formula  space group  method  result
trigonal PbGaTeO6  No. 163  r²SCAN  nearest-neighbour bond length d(Te–O) 1.93 Å; nearest-neighbour bond length d(Ga–O) 1.98 Å; nearest-neighbour bond length d(Pb–O) 2.38 Å
hexagonal Gd3WO6(BO3)  No. 173  r²SCAN  nearest-neighbour bond length d(B–O) 1.37 Å; nearest-neighbour bond length d(W–O) 1.87 Å; nearest-neighbour bond length d(Gd–O) 2.28 Å